We ran PBE on a (001)-oriented C49 TiSi$_2$ surface (8.8 Å film) (remark: doubtful: it includes the strain energy of another functional's geometry) and found that its surface energy is 1.56 J/m².
We ran PBE on a (001)-oriented orthorhombic Cu2 Ni1 Sn1 surface (#63) (4.3 Å film) and found that its surface energy is 0.97 J/m².